Simulation summary

At the DFT (r2SCAN) level, a (20-21) grain boundary in Ru with O in hole 3 shows an excess free volume of 0.390 angstrom and an area-specific resistance (ASR) of 0.611 fΩ m².
According to the mean of r2SCAN and BEEF-vdW, atomic oxygen on the Ni(111) surface following a 30 L O2 exposure at 250 K (remark: a bulk oxide is more stable) has a differential O adsorption energy at the final coverage of -1.17 eV and an E_ads,avg(O) of -2.00 eV.
According to HSE06 (our DFT code), O2 on a Ru monolayer on Re(0001) with 3/4 ML of preadsorbed O has an activation energy for O2 dissociation of 0.80 eV, an energy change on dissociative chemisorption of O2 of -3.33 eV and a WF before O2 adsorption of 6.65 eV.
According to HSE06 with spin–orbit coupling, Si-site Al at the junction of amorphous Ti0.50Si0.50 with Si (sample no. 7, layer 2, site no. 2, local environment: 1 Ti, 4 Si) has an energy change on segregation from the bulk of -1.06 eV and a ΔΦBn of 0.241 eV.
At the the mean of r2SCAN and BEEF-vdW level, oxygen on a monolayer of Cu on Ir(111) at -2% strain shows an O adsorption energy at 1/4 ML coverage of -1.86 eV, an energy of adsorption of additional oxygen from 1/4 up to 1/2 monolayer coverage of -0.68 eV, an oxygen adsorption energy for the coverage step from 1/2 to 1 ML of 0.65 eV, a work function change at 1/4 ML of 0.87 eV, an O–surface stretching frequency at 1/4 ML of 450 cm⁻¹ and an energy of interchanging the first and second layers of the O-covered surface of 0.12 eV/atom.
According to r2SCAN (CP2K, on a learned potential's structure, mesh ang: 28, transmission mesh ang: 130), a Σ3 (112) twin boundary in copper has an area-specific resistance (ASR) of 0.105 fΩ m².
According to HSE06 with spin–orbit coupling, B for Si in the film (site 10, with 6 Ti and 1 Si as neighbours) at a contact of amorphous Ti0.50Si0.50 on Si, sample 17 has an energy change on segregation from the bulk of -0.98 eV and a ΔΦBn of 0.02 eV.
According to RPA (VASP, free layers: 2, layers: 4), chemisorbed oxygen on W(110) with -2% lattice strain has an O adsorption energy at 1/4 ML coverage of -4.16 eV and an energy of adsorption of additional oxygen from 1/4 up to 1/2 monolayer coverage of -4.07 eV.
According to r2SCAN (VASP, relaxed), the phosphorus impurity in a cavity of the amorphous Zr0.50Si0.50 overlayer at its contact with the silicon substrate (site 2, neighbouring 3 Zr and 3 Si, sample 2) has an energy change on segregation from the bulk of -1.40 eV, a ΔΦBn of 0.098 eV and a change in volume relative to the undoped structure of 4.47 Å3.
According to HSE06 with spin–orbit coupling, B_Si at the a-Ti0.33(Si,Ge)0.67/Si0.5Ge0.5 contact (sample 4, plane 1, site 3, neighbors: 2 Ti, 2 Ge, 2 Si) has an energy change on segregation from the bulk of -0.59 eV and a ΔΦBn of 0.098 eV.
At the LDA (SIESTA, on a learned potential's structure, basis: double-ζ polarised, mesh ang: 28, transmission mesh ang: 130) level, the Σ5(310) grain boundary of W doped interstitially with Cl at site 1 shows an area-specific resistance (ASR) of 1.650 fΩ m².
According to CCSD(T) (PySCF, jul-cc-pV(D+d)Z), the reaction between HF and the F2Si group in an H-passivated Si3O3 ring cluster has an E(products) − E(reactants) of -0.432 eV.
According to r2SCAN (VASP, relaxed), substitutional Al on Ge site 2, coordinated by 3 Ti, 2 Ge and 1 Si, in atomic layer 1 of the Si0.5Ge0.5/amorphous Ti0.50(Si,Ge)0.50 interface (sample 10) has an energy change on segregation from the bulk of -0.28 eV, a ΔΦBn of 0.088 eV and a change in volume relative to the undoped structure of -1.35 Å3.
According to HSE06 (CP2K, on relaxed structures, arrangements: 3, auxiliary basis: admm-tz2p, cutoff ry: 1400, force limit: 0.025), the Pb hop at Si(110)/SiO2 (interface model A, path Si¹⁺-O-Si⁴⁺, across #28, Si-O-Si = 150°) has a reaction energy ΔE for the diffusion step of 0.910 eV.
At the kinetic Monte Carlo on r2SCAN (VASP) level, atomic oxygen on the Ti(0001) surface following a 10 L O2 exposure at 450 K shows a coverage of adsorbed oxygen of 0.24 ML.
According to LDA (SIESTA, on a learned potential's structure, single-ζ), a (10-12) grain boundary in Ru with O in hole 1 and C for its roomy atom and S for its tight atom has an area-specific resistance (ASR) of 1.045 fΩ m².
According to r2SCAN (our DFT code), O2 on Rh(111) at -2% strain, with oxygen at 1/2 ML has an activation energy for O2 dissociation of 0.42 eV, an energy change on dissociative chemisorption of O2 of -1.26 eV and a WF before O2 adsorption of 6.33 eV.
According to r2SCAN (VASP), atomic oxygen on the Pd(111) surface following a 10 L O2 exposure at 450 K has a differential O adsorption energy at the final coverage of -1.59 eV and an E_ads,avg(O) of -1.60 eV.
At the HSE06 with spin–orbit coupling level, the P-on-Si defect in atomic layer 4 (site 1, next to 4 Si atoms) of the Si/amorphous Ti0.50Si0.50 junction, sample 3 shows an energy change on segregation from the bulk of -0.18 eV and a ΔΦBn of -0.403 eV.
At the CCSD(T) at the basis limit level, CO leaving H3Si-OCF shows an E_act of 0.519 eV and an E(products) − E(reactants) of -2.396 eV.
According to PET-MAD (a learned potential), O adsorbed on monolayer Re on Pd(111) under -4.9% strain has an O adsorption energy at 1/4 ML coverage of -4.14 eV, an energy of adsorption of additional oxygen from 1/4 up to 1/2 monolayer coverage of -3.96 eV, an oxygen adsorption energy for the coverage step from 1/2 to 1 ML of -3.65 eV and an O–surface stretching frequency at 1/4 ML of 575 cm⁻¹.
According to the mean of r2SCAN and BEEF-vdW, oxygen adsorbed on an Ir bilayer on Rh(111) at a strain of -3.7% has an O adsorption energy at 1/4 ML coverage of -1.39 eV, an energy of adsorption of additional oxygen from 1/4 up to 1/2 monolayer coverage of -1.04 eV, a work function change at 1/4 ML of 0.46 eV, an O–surface stretching frequency at 1/4 ML of 530 cm⁻¹ and an energy of interchanging the first and second layers of the O-covered surface of 0.00 eV/atom.
At the the mean of r2SCAN and BEEF-vdW level, atomic oxygen on the Os(0001) surface following a 30 L O2 exposure at 400 K shows a differential O adsorption energy at the final coverage of -1.77 eV and an E_ads,avg(O) of -2.25 eV.
At the HSE06 (our DFT code, free layers: 2, layers: 7, spin orbit: False) level, the iridium (111) surface with adsorbed O atoms (remark: may be unconverged) shows a work function change at 1/4 ML of 0.48 eV.
At the hybrid DFT (HSE06) level, I migrating via a 123° Si⁴⁺-O-Si⁴⁺ linkage (across linkage 3) in model A of the amorphous SiO2 network shows an energy of formation relative to the atom in the silicon crystal of -1.05 eV.
At the kinetic Monte Carlo on r2SCAN (VASP) level, O adsorbed on monolayer Pd on Pt(111) after exposure to 100 L of O2 at 300 K shows a coverage of adsorbed oxygen of 0.22 ML.
At the MP2 (PySCF) level, the oxidative addition of the H3Si–SiH3 bond to BCl shows an insertion TS energy relative to isolated reactants of 54.89 kJ mol⁻¹.
At the r2SCAN (VASP) level, the oxygen adlayer formed by 10 langmuirs of O2 at 450 K on Pt(111) strained by +2% shows a differential O adsorption energy at the final coverage of -1.44 eV and an E_ads,avg(O) of -1.40 eV.
At the the mean of r2SCAN and BEEF-vdW level, oxygen on a monolayer of Ni on Cu on Ni(111) at +3% strain shows an O adsorption energy at 1/4 ML coverage of -2.72 eV, an energy of adsorption of additional oxygen from 1/4 up to 1/2 monolayer coverage of -1.81 eV, an oxygen adsorption energy for the coverage step from 1/2 to 1 ML of -0.24 eV and an energy of interchanging the first and second layers of the O-covered surface of 0.40 eV/atom.
According to HSE06 (VASP, on relaxed structures), Si diffusion at the SiO2/Si(001) interface via the O–Si⁴⁺–O path (model A, hop around site 12, ∠Si–O–Si = 136° and 139°) has an energy of formation relative to the atom in the silicon crystal of 2.80 eV.
According to the mean of r2SCAN and BEEF-vdW, chemisorbed O on 1 ML of Tc on Ru-covered Rh(111) has an O adsorption energy at 1/4 ML coverage of -3.72 eV, an energy of adsorption of additional oxygen from 1/4 up to 1/2 monolayer coverage of -3.36 eV and an energy of interchanging the first and second layers of the O-covered surface of 0.22 eV/atom.
According to r2SCAN (CP2K, on a learned potential's structure, mesh ang: 48, transmission mesh ang: 260), the Ru (10-13) grain boundary with C segregated to interstitial sites 1 and 3 has an area-specific resistance (ASR) of 0.617 fΩ m².